First-principles data

According to DFT-HSE06, neutral interstitial bismuth in Ti6Bi2N (space group P-3m1, no. 164) (simulation box of 27 atoms) has a N(E) within ~0.4 eV of EF of 0.556 states/eV per atom.